Simulation summary

| crystal | space group | case | theory | remark | binding energy Eb in the most energetically favorable arrangement identified (positive values indicate attraction) [eV] |
|---|---|---|---|---|---|
| Cu | Fm-3m | Si-Cl pair (Si on Cu's site and Cl on Cu's site), 108-site supercell | PBEsol on rescaled r²SCAN geometries | the same calculation in r2SCAN missed its lab check on indium's pairs in Cu and Ag | 0.057 |